Calculated properties

Cl$_6$LiPbRb (P312), neutral Cl interstitial, calculated in a cell of 27 atoms by DFT-PBEsol => net spin moment of the cell 1 μB, largest spin moment on one atom 0.205 μB
FeSn$_2$ (I4/mcm), substitutional Re impurity at the Sn site, 1 out of 16 by DFT-PBEsol (remark: not the ground state) => density of states within about 0.4 eV of the Fermi level 0.706 states/eV per atom, spin polarisation near the Fermi level -22.72 %, net spin moment of the cell 12.24 μB, largest spin moment on one atom 1.633 μB